First-principles data

| compound | case | theory | remark | result |
|---|---|---|---|---|
| acidic hydrolysis of [B(OH)F<sub>2</sub>-F]⁻ at the B-F bond by H<sub>3</sub>O⁺(aq) | with 3 extra water molecules treated explicitly, 1 mol L⁻¹ etchant, via a dissociative pathway | DLPNO-CCSD(T)/CBS//B3LYP-D4 plus ωB97M-V/SMD solvation | this method missed its lab check; the change with temperature is unreliable; rough, as its top isn't a saddle | log10 k (Eyring, per bond, k in s⁻¹, 80 °C, 1 M etchant) 0.7; log10 k (Eyring, per bond, k in s⁻¹, 160 °C, 1 M etchant) 1.3 |
| aqueous oxidation of the Si-H bond of Si(OSiH3)3-H (a cluster model of silicon's native oxide) by HOCl | explicit solvation by 3 extra waters, 1 molar etchant, oxidation in more than one elementary step | r2SCAN-D4/SMD//B3LYP-D4 | this method missed its lab check; the change with temperature is unreliable | log10 k (Eyring, per bond, k in s⁻¹, 80 °C, 1 M etchant) 0.9 |
| breaking of the Si-Ge bond in a cluster model of SiGe, SiH(GeH<sub>3</sub>)F-GeH<sub>3</sub>, on reaction with HF<sub>2</sub>⁻ in the aqueous phase | extra explicit waters: 3, etchant: 1 M, mechanism: associative | LC-ωPBE-D3(BJ)/SMD//B3LYP-D4 | this method missed its lab check; the change with temperature is unreliable; rough, as its top isn't a saddle; B3LYP-D4 and ωB97M-V disagree, so the saddle may be misplaced; ωB97M-V's barriers for Ge and SiGe are far above those from measured etch rates | log10 k (Eyring, per bond, k in s⁻¹, 80 °C, 1 M etchant) 0.0 |
| reaction in which H<sub>2</sub>O<sub>2</sub> oxidises the Ge–Ge bond of the germanium model fragment GeHF<sub>2</sub>-GeH<sub>3</sub> in an aqueous medium | explicit solvation by 3 extra waters, 1 molar etchant, oxidation in more than one elementary step | r2SCAN-D4/SMD//B3LYP-D4 | this method missed its lab check; the change with temperature is unreliable; ωB97M-V's barriers for Ge and SiGe are far above those from measured etch rates | log10 k (Eyring, per bond, k in s⁻¹, 80 °C, 1 M etchant) 1.1 |
| aqueous-phase Si–C scission by H<sub>3</sub>PO<sub>4</sub> in the Si(OH)<sub>3</sub>-CH<sub>2</sub>SiH<sub>3</sub> cluster model of SiC or SiCO | with 3 extra water molecules treated explicitly, 1 mol L⁻¹ etchant, via a dissociative pathway | r2SCAN-D4/SMD//B3LYP-D4 | this method missed its lab check; the change with temperature is unreliable | log10 k (Eyring, per bond, k in s⁻¹, 80 °C, 1 M etchant) -7.7; log10 k (Eyring, per bond, k in s⁻¹, 160 °C, 1 M etchant) -5.8 |
| oxidation by aqueous Cl<sub>2</sub> of the Si–Si bond in silicon modeled as a Si(SiH<sub>3</sub>)<sub>2</sub>(OH)–SiH<sub>3</sub> cluster | concerted oxidation with 3 additional explicit waters, etchant concentration 1 mol L⁻¹ | r2SCAN-D4/SMD//B3LYP-D4 | this method missed its lab check; the change with temperature is unreliable | log10 k (Eyring, per bond, k in s⁻¹, 80 °C, 1 M etchant) 5.5 |
| cleavage of the Si-N bond in Si(NHSiH<sub>3</sub>)<sub>2</sub>(OH)-NHSiH<sub>3</sub> (Si3N4 cluster model) by aqueous HF in the presence of acetic acid | microsolvated by 3 additional H2O, c(preassociated etchant) = 1 mol/L, associative path | r2SCAN-D4/SMD//B3LYP-D4 | this method missed its lab check; the change with temperature is unreliable; ωB97M-V's Si-N barriers are far below those from measured etch rates | lg(k/s⁻¹) per bond from Eyring theory at 80 °C and c(preassociated etchant) = 1 mol/L 6.4 |
| aqueous cleavage of the Si-O bond of SiF2-O in the ring SiF2O(SiH2O)4 (a cluster model of SiO2) by HF | extra explicit waters: 3, etchant: 1 M, mechanism: associative | r2SCAN-D4/SMD//B3LYP-D4 | this method missed its lab check; the change with temperature is unreliable | log10 k (Eyring, per bond, k in s⁻¹, 80 °C, 1 M etchant) 5.1 |
| Si–H bond scission by F⁻(aq) in the silicon model cluster SiH<sub>2</sub>(SiH<sub>3</sub>)–H | extra explicit waters: 3, etchant: 1 M, mechanism: associative | r2SCAN-D4/SMD//B3LYP-D4 | this method missed its lab check; the change with temperature is unreliable | log10 k (Eyring, per bond, k in s⁻¹, 80 °C, 1 M etchant) -2.8 |
| aqueous cleavage of the Si-C bond of Si(OH)3-CH2NH2 (a cluster model of a low-k film, as made or after a plasma) by water | 3 additional explicit water molecules, pure water, associative mechanism | PBE0-D3(BJ)/SMD//B3LYP-D4 | this method missed its lab check; the change with temperature is unreliable | per-bond log10 TST rate (rate in s⁻¹) in water alone at T = 80 °C -3.5; per-bond log10 TST rate (rate in s⁻¹) in water alone at T = 160 °C -2.1 |
| aqueous cleavage of the Ge-H bond of GeH(GeH3)2-H (a cluster model of germanium) by water (helped by ethylenediamine) | extra explicit waters: 3, etchant: 1 M, mechanism: associative | LC-ωPBE-D3(BJ)/SMD//B3LYP-D4 | this method missed its lab check; the change with temperature is unreliable; rough, as its top isn't a saddle; ωB97M-V's barriers for Ge and SiGe are far above those from measured etch rates | log10 k (Eyring, per bond, k in s⁻¹, 80 °C, 1 M etchant) -10.8 |
| splitting of Si(CH<sub>3</sub>)<sub>3</sub>–OSiH<sub>3</sub> (a cluster mimicking low-k organosilica) at the Si–O bond by NH<sub>3</sub> under aqueous conditions | extra explicit waters: 3, etchant: 1 M, mechanism: associative | LC-ωPBE-D3(BJ)/SMD//B3LYP-D4 | this method missed its lab check; the change with temperature is unreliable | log10 k (Eyring, per bond, k in s⁻¹, 80 °C, 1 M etchant) -5.2 |
| the aqueous cleavage of the Si-H bond of SiH(SiH3)2-H (a cluster model of silicon) by HF with H3O⁺ | 3 further explicit waters, etchant at 1 mol/L, its parts already together, direct path with no adduct | r2SCAN-D4/SMD//B3LYP-D4 | this method missed its lab check; the change with temperature is unreliable | lg(k/s⁻¹) per bond from Eyring theory at 80 °C and c(preassociated etchant) = 1 mol/L -2.1 |
| Ga-O bond-breaking step in the aqueous HF etching of In, Ga, Zn or Sn oxide (e.g. IGZO or ITO, modeled by the Ga(OH)<sub>2</sub>(H<sub>2</sub>O)-OSn(OH)<sub>3</sub> cluster) | 3 extra explicit H2O, [etchant] = 1 M, incoming ligand coordinates to the metal first | ωB97M-V/C-PCM//B3LYP-D4 | this method missed its lab check; the change with temperature is unreliable; the metal has fewer neighbors than in many solids, so may react far more easily than its film; the metal may hold too few waters; ωB97M-V's barriers on metals are below measured ones; forms with a further bridge, which can be much lower, were left out | log10 k (Eyring, per bond, k in s⁻¹, 80 °C, 1 M etchant) 6.2 |
| breaking of the Ga-P bond in a cluster model of GaP, Ga(OH)<sub>2</sub>(H<sub>2</sub>O)-PH<sub>2</sub>, on reaction with OH⁻ in the aqueous phase | microsolvated by 6 additional H2O, c(etchant) = 1 mol/L, bond hydrolysis | r2SCAN-D4/SMD//B3LYP-D4 | this method missed its lab check; the change with temperature is unreliable; the metal has fewer neighbors than in many solids, so may react far more easily than its film; the metal may hold too few waters; ωB97M-V's barriers on metals are below measured ones | log10 k (Eyring, per bond, k in s⁻¹, 80 °C, 1 M etchant) 0.8 |
| hydrolytic cleavage of the zirconium–oxygen bond of the ZrO<sub>2</sub> model compound Zr(OH)<sub>3</sub>-OZr(OH)<sub>3</sub> by H2O in an aqueous medium | hydrolysis in pure water, 3 additional explicit water molecules | LC-ωPBE-D3(BJ)/SMD//B3LYP-D4 | this method missed its lab check; the change with temperature is unreliable; the metal has fewer neighbors than in many solids, so may react far more easily than its film; the metal may hold too few waters; ωB97M-V's barriers on metals are below measured ones; forms with a further bridge, which can be much lower, were left out | per-bond log10 TST rate (rate in s⁻¹) in water alone at T = 80 °C 4.6; per-bond log10 TST rate (rate in s⁻¹) in water alone at T = 160 °C 6.0 |